Calculated properties

- Zn₃S₂Se (space group P3m1), (11-20)-oriented surface, 3.9-Å-thick slab: PBE0@PBE conduction band minimum below the vacuum level 2.58 eV
- lead monoselenide (space group Cmcm), free-standing 2D crystal, number of layers: 1: HSEsol conduction band minimum below the vacuum level 3.14 eV [observed: PbSe (Fm-3m): electron affinity 4.2 eV]